Task: estimate the PBEsol result for monoclinic ZrTa4C5 (100) [C2/m, no. 12] (4.6 Å film).
Answer: mean nearest-neighbour distance 2.042 Å, film thickness measured between the outermost atomic centers 3.507 Å and shortest interatomic distance 1.987 Å